DFT results

Si(110), with one H on each top Si atom, reaction SiH3Me → SiH2Me* + H* (opening one of the surface's Si-Si bonds; SiH3Me = methylsilane), 1.25 nm² cell by r2SCAN+rVV10 (remark: not checked against measurements) => ΔEr for forming the adsorbed products from the non-interacting reactants 0.85 eV
the reaction Ta((CH3)3CN)(N(CH3)2)3(NH2)* → Ta((CH3)3CN)(HN(CH3)2)(N(CH3)2)2(NH)* on N-terminated ε-TaN(10-11) by r2SCAN+rVV10//rev-vdW-DF2 (remark: this method puts whole depositions too far uphill) => ΔrE for separately adsorbed species -0.01 eV
amorphous HfO2 with 6.7 OH per nm², reaction C6H11O* + H2 → C6H12O + H* at a full inhibitor layer of 3-hexyne (bound by hexyne + H* → C6H11*; 2.5 per nm²), 1.19 nm² cell by HSE06-D3(BJ)//r2SCAN+rVV10 (remark: r2SCAN+rVV10 missed its lab check on layers' densities and losses; one patch of a glass that a learned potential made; the reference surface relaxed to a lower form) => ΔEr for forming the adsorbed products from the non-interacting reactants 1.01 eV, E(separated products) − E(separated reactants) 2.26 eV, by-product desorption energy 1.25 eV
OH-terminated amorphous SiO2 (4.1 OH nm⁻²), reaction O-H* + HfCp2Me2 → O-Hf(C5H5)2Me* + CH4 (HfCp2Me2 = bis(cyclopentadienyl)dimethylhafnium) at a full inhibitor layer of butylphosphonic acid (bound by BuPO3H2 + OH* → PC4H10O3* + H2O; 3.4 per nm²), less one molecule per cell,, 1.45 nm² cell by ωB97M-V//r2SCAN+rVV10 (remark: not checked against measurements; a spectator ligand has slipped on or left its metal; one patch of a glass that a learned potential made; the slab has a lower form) => ΔEr for forming the adsorbed products from the non-interacting reactants -1.02 eV, E(separated products) − E(separated reactants) -1.30 eV
the reaction CH3C(O)O* → CH2C(O)O* + H* on Ru(0001) by RPBE//rev-vdW-DF2 (remark: not checked against measurements) => ΔrE for separately adsorbed species 0.46 eV
reaction Rh(Cp)* + O* → Rh* + cyclo[CH(O)CHCHCHCH]* on Rh(211) by optB88-vdW//rev-vdW-DF2 (remark: this method puts whole depositions too far uphill) => ΔrE for separately adsorbed species 1.00 eV
elementary step CH2CH* + * → CH2C* + H* on Mo(111) by RPBE//rev-vdW-DF2 (remark: not checked against measurements) => ΔrE for separately adsorbed species -0.39 eV
elementary step SiH2F* + * → SiH2* + F* on Ir(211) by rev-vdW-DF2 (remark: not checked against measurements; a pose with a barely broken bond is lower) => ΔrE for separately adsorbed species 0.26 eV
elementary step SiCl2* + * → SiCl* + Cl* on Cu(111) by rev-vdW-DF2 (remark: not checked against measurements) => ΔrE for separately adsorbed species -0.07 eV
elementary step Ta(CH3)Cl2* + * → TaCl2* + CH3* on Al-terminated Al3Ta(110) by RPBE//rev-vdW-DF2 (remark: this method puts whole depositions too far uphill) => ΔrE for separately adsorbed species -0.09 eV
clean Si(001)-2×1, with one P atom just under the site, reaction BH3(g) → BH2* + H* (dissociative adsorption) at the two atoms of one dimer (bare Si and bare Si), 2.36 nm² cell by HSE06-D3(BJ)//r2SCAN+rVV10 (remark: not checked against measurements; its electronic state is in doubt) => reaction energy relative to the separated reactants -2.17 eV
reaction Ta(N(CH3)2)2* + H* → Ta(N(CH3)2)* + HN(CH3)2* on Si-terminated TaSi2(10-12) by optB88-vdW//rev-vdW-DF2 (remark: this method puts whole depositions too far uphill) => ΔrE for separately adsorbed species 0.42 eV
elementary step Ni(CO)3* + * → Ni(CO)2* + CO* on Si-terminated NiSi2(111) by rev-vdW-DF2 (remark: this method puts whole depositions too far uphill) => ΔrE for separately adsorbed species 0.33 eV
the reaction Al(CH3)* → Al* + CH3* on Al/Ir-terminated IrAl(110) by optB88-vdW//rev-vdW-DF2 (remark: this method puts whole depositions too far uphill) => ΔrE for separately adsorbed species 0.87 eV
the reaction CCC* → C2* + C* on Ru/Si-terminated CsCl-type RuSi(110) by rev-vdW-DF2 (remark: not checked against measurements) => ΔrE for separately adsorbed species 0.28 eV
cleavage of chlorine from surface-bound SiClI3, with SiI3 and Cl both staying adsorbed, on CoSi2(111) terminated by silicon by r2SCAN+rVV10//rev-vdW-DF2 (remark: not checked against measurements) => ΔrE for separately adsorbed species -1.25 eV
reaction C2* → 2 C* on Si/Ti-terminated C54-TiSi2(131) (axes a < b < c) by optB88-vdW//rev-vdW-DF2 (remark: not checked against measurements; the surface itself rearranges) => ΔrE for separately adsorbed species 0.44 eV
model ruthenium native oxide, disordered RuO2 on Ru(0001), OH density 3.8 per nm², reaction O-H* + Hf(NMe2)4 → O-Hf(NMe2)3* + HNMe2 (Hf(NMe2)4 = tetrakis(dimethylamido)hafnium), 1.57 nm² cell by r2SCAN+rVV10 (remark: not checked against measurements; one patch of a glass that a learned potential made) => ΔEr for forming the adsorbed products from the non-interacting reactants -3.56 eV, E(separated products) − E(separated reactants) -2.68 eV, by-product desorption energy 0.88 eV
HfAl2O5 in the amorphous state, reaction Al-O + H2O → Al-OH + H-O of one molecule with one Al-O bond, at one 1.75 Å bond picked as typical, with the attacked Al bonded to 4 O, and the leaving O to 1 Al and 2 Hf at angles of 96° and 126° to the bond by r2SCAN on r2SCAN+rVV10 geometries (remark: the same calculation in r2SCAN+rVV10 missed its lab check on reaction energies; a learned potential made the glass; other bonds change too; the search is unsure in glasses with a metal; the attacked bond doesn't fully break; includes a lasting rearrangement of the glass) => energy of reaction from the separated gas molecule and glass, negative when energetically favored 0.62 eV
low-k organosilicate glass (SiCOH) with a 2:3 CH3:Si ratio (Si27C18O45H54 supercell), reaction Si-CH3 + H2O → Si-OH + CH4 of one molecule with one Si-CH3 bond, at one 1.83 Å bond picked for a low transition state, with the attacked Si bonded to 3 O and 1 C, and the leaving C to 3 H and 1 Si at angles of 111°, 111° and 111° to the bond by rev-vdW-DF2 on r2SCAN+rVV10 geometries (remark: the same calculation in r2SCAN+rVV10 missed its lab check on reaction energies; the glass is a bond-switching model) => E_products − E_reactants (free molecule and empty glass as reactants, byproduct removed to the gas phase) -1.02 eV
the reaction Al(CH3CH(CH2)CH3)2(Cp)* → Al(CH3CH(CH2)CH3)2* + (Cp)* on Al/Rh-terminated RhAl(110) by RPBE//rev-vdW-DF2 (remark: this method puts whole depositions too far uphill) => ΔrE for separately adsorbed species -0.43 eV
reaction SiHCl2(a) → SiCl2(a) + H(a) on PtSi(011), Si termination, b < a < c axis convention by RPBE//rev-vdW-DF2 (remark: not checked against measurements) => ΔrE for separately adsorbed species -0.15 eV
cleavage of fluorine from surface-bound SiCl3F, with SiCl3 and F both staying adsorbed, on Mo3Si(110) terminated by silicon by r2SCAN+rVV10//rev-vdW-DF2 (remark: not checked against measurements) => ΔrE for separately adsorbed species -0.68 eV
amorphous SiO2 with one OH group to six Si (modelled as Si36O75H6), reaction Si-OH + H2O → Si-OH + H2O of one molecule with one Si-OH bond, at one 1.61 Å bond picked for a low transition state, with the attacked Si bonded to 4 O, and the leaving O to 1 H and 1 Si at an angle of 120° to the bond by rev-vdW-DF2 on r2SCAN+rVV10 geometries (remark: the same calculation in r2SCAN+rVV10 missed its lab check on reaction energies; the glass is a bond-switching model; an exchange, so it measures only a rearrangement of the glass) => E_products − E_reactants (free molecule and empty glass as reactants, byproduct removed to the gas phase) 0.00 eV